Relaxed structures from a DFT study of the aqueous cleavage of the Si-O bond of Si(OSiH3)3-OSiH3 (a cluster model of SiO2) by OH⁻ with N(CH3)4⁺; 3 further explicit waters, its parts already together

They can include metastable forms and fragments. Learned potentials proposed many of the starting structures.

The reactants' complex (4 C, 31 H, 1 N, 8 O and 5 Si atoms, singlet), relaxed in B3LYP-D4 in a continuum of water:
49
pbc="F F F"
Si -1.104 1.652 -2.301
O -0.396 0.433 -1.43
Si -0.584 -1.082 -0.886
O -2.137 -1.328 -0.518
Si -3.301 -2.017 0.426
O -0.122 -2.108 -2.059
Si -0.109 -3.71 -2.489
O 0.323 -1.281 0.43
Si 1.662 -1.77 1.254
O 5.929 0.195 -3.137
C -1.435 2.884 3.631
N -1.279 1.854 2.554
C -2.453 1.923 1.625
C -0.018 2.12 1.788
C -1.211 0.49 3.171
O 2.434 1.322 -0.716
O 1.802 -0.73 -3.926
O 3.661 -0.524 -2.094
H -0.415 2.907 -1.935
H -2.542 1.733 -1.956
H -0.947 1.38 -3.748
H -3.955 -3.103 -0.339
H -2.683 -2.565 1.657
H -4.292 -0.976 0.777
H -1.408 -4.324 -2.126
H 0.99 -4.398 -1.773
H 0.106 -3.777 -3.95
H 1.259 -2.835 2.202
H 2.209 -0.618 2.003
H 2.672 -2.296 0.307
H 5.95 -0.194 -4.023
H -1.49 3.873 3.161
H -2.357 2.672 4.185
H -0.566 2.824 4.297
H -2.338 1.151 0.858
H -2.475 2.917 1.163
H -3.367 1.747 2.204
H -0.082 3.12 1.345
H 0.829 2.058 2.48
H 0.077 1.363 1.004
H -2.144 0.306 3.716
H -1.083 -0.246 2.371
H -0.354 0.46 3.854
H 5.045 -0.116 -2.733
H 1.495 1.121 -0.845
H 1.032 -1.077 -3.449
H 2.523 -0.676 -3.213
H 3.736 -1.346 -1.588
H 2.916 0.591 -1.23

The products' complex (4 C, 31 H, 1 N, 8 O and 5 Si atoms, singlet), relaxed in B3LYP-D4 in a continuum of water:
49
pbc="F F F"
Si -0.347 -0.138 3.647
O -0.273 -0.647 2.088
Si -1.127 -1.132 0.777
O -1.699 0.209 0.021
Si -2.771 1.452 0.015
O -2.43 -1.943 1.368
Si -3.953 -2.469 1.054
O -0.066 -1.187 -2.635
Si -1.3 -0.322 -3.294
O 2.344 -2.47 0.096
C 1.205 1.848 -1.078
N 1.956 2.193 0.172
C 3.022 3.199 -0.143
C 1.009 2.769 1.181
C 2.587 0.953 0.732
O -0.958 -4.493 -0.869
O -0.244 -1.992 -0.217
O 2.733 -1.348 -2.466
H 1.033 0.148 4.101
H -1.165 1.097 3.746
H -0.947 -1.189 4.505
H -2.049 2.71 -0.281
H -3.799 1.217 -1.026
H -3.432 1.562 1.34
H -4.752 -1.375 0.446
H -4.573 -2.887 2.332
H -3.916 -3.621 0.119
H -1.158 -0.408 -4.769
H -1.259 1.112 -2.908
H -2.62 -0.875 -2.894
H 2.44 -3.433 0.098
H 0.427 1.123 -0.825
H 0.753 2.764 -1.477
H 1.908 1.419 -1.8
H 3.704 2.761 -0.881
H 3.56 3.438 0.781
H 2.543 4.097 -0.551
H 0.557 3.674 0.759
H 1.571 3.007 2.091
H 0.237 2.023 1.392
H 1.795 0.236 0.965
H 3.136 1.224 1.642
H 3.269 0.541 -0.02
H -1.926 -4.516 -0.862
H -0.726 -3.559 -0.61
H -0.152 -1.494 -1.661
H 1.358 -2.307 0.035
H 1.783 -1.214 -2.665
H 2.711 -1.758 -1.572

An intermediate (4 C, 31 H, 1 N, 8 O and 5 Si atoms, singlet), relaxed in B3LYP-D4 in a continuum of water:
49
pbc="F F F"
Si 3.262 0.128 -1.396
O 2.508 -0.529 -0.115
Si 0.862 -0.994 0.316
O 1.396 -2.541 0.738
Si 2.955 -3.077 0.867
O 0.848 0.156 1.544
Si 2.022 1.156 2.115
O -0.812 -1.419 0.738
Si -1.496 -1.304 2.224
O 0.392 -0.712 -1.282
C -0.429 2.743 -1.146
N -1.695 2.819 -0.347
C -1.36 2.894 1.112
C -2.466 4.039 -0.751
C -2.525 1.596 -0.601
O -0.073 -4.522 -0.667
O -2.312 -2.884 -0.995
O 1.071 -3.035 -2.83
H 4.673 0.402 -1.012
H 3.283 -0.778 -2.576
H 2.649 1.415 -1.822
H 2.845 -4.473 1.367
H 3.74 -2.296 1.851
H 3.667 -3.12 -0.431
H 2.471 2.141 1.101
H 1.409 1.908 3.239
H 3.195 0.416 2.638
H -0.602 -1.797 3.303
H -1.936 0.072 2.562
H -2.709 -2.166 2.207
H -0.562 -0.773 -1.429
H 0.113 1.838 -0.856
H 0.171 3.635 -0.934
H -0.691 2.7 -2.21
H -0.81 1.988 1.383
H -0.745 3.786 1.282
H -2.294 2.957 1.681
H -3.384 4.085 -0.154
H -1.843 4.921 -0.563
H -2.706 3.961 -1.818
H -3.455 1.682 -0.027
H -2.74 1.536 -1.674
H -1.959 0.717 -0.275
H -0.956 -4.114 -0.813
H 0.369 -3.887 -0.065
H -3.14 -3.118 -0.551
H -1.826 -2.309 -0.35
H 0.712 -3.67 -2.174
H 0.911 -2.169 -2.403
